DFT results

formula	space group	system	theory	remark	result
RhSrZn	P4/nmm, No. 129	-	PET-OMAD-S (machine-learned potential)	without LO-TO splitting	highest Γ-point phonon frequency 226 1/cm
L12 Pt3Ti	Pm-3m, No. 221	Zr(Pt) center, 1/24 substitution	DFT-r2SCAN	-	a-axis lattice constant 3.938 Å; average of the 12 shortest interatomic distances from the doping site 2.822 Å; relative change in volume per atom 1.297 %
Y3Au2Ag3	P-62m	(10-10) surface, 19.1 Å film	DFT-r2SCAN	-	vacuum work function 3.43 eV
Au5InPd6	Immm, No. 71	Vac(Pd)⁰ center (next to 6 Au, 2 In and 4 Pd), periodic cell with 36 atoms	r2SCAN+SOC	-	DOS within ~0.4 eV of E_F 0.440 states/eV per atom
Ag3Pd4Te	I4/mmm, No. 139	-	DFT-r2SCAN	-	DOS within ~0.4 eV of E_F 0.419 states/eV per atom
ordered WVS2.5Se1.5	P3m1, No. 156	Ta(W) center (site 2 of 2), 1/6 substitution	vdW-DF2	-	DOS within ~0.4 eV of E_F 0.325 states/eV per atom; spin polarization near E_F -28.68 %; total magnetic moment per cell 5.647 μB; largest single-site spin moment (m_max) 1.084 μB
Mo3S4Se4Ta	Pm, No. 6	-	r2SCAN+SOC	-	DOS within ~0.4 eV of E_F 0.277 states/eV per atom
IO4Tl	I4_1/a, No. 88	(0 0 1)-oriented surface, d_slab = 12.6 Å	DFT (LDA)	-	electron affinity 4.88 eV
Ti3Se4	P63/m	Ga substituting for Ti, 5.56% Ga	GFN1-xTB (tight binding)	doubtful: it relaxed to a cell whose proportions differ from the given one's by over 8%	DOS within ~0.4 eV of E_F 2.673 states/eV per atom
GeNi3Se4	Amm2, No. 38	-	PBEsol+DMFT	-	calculated VBM–CBM gap 0.00 eV
Co3Ni4W	I4/mmm, No. 139	H(i)⁰ center, periodic cell with 32 atoms	optPBE-vdW	-	DOS within ~0.4 eV of E_F 1.103 states/eV per atom; spin polarization near E_F -34.56 %; total magnetic moment per cell 17.07 μB; largest single-site spin moment (m_max) 1.692 μB
AsCZr3	Cmcm, No. 63	P(As) center, 1/6 substitution	r2SCAN+SOC	-	DOS within ~0.4 eV of E_F 0.400 states/eV per atom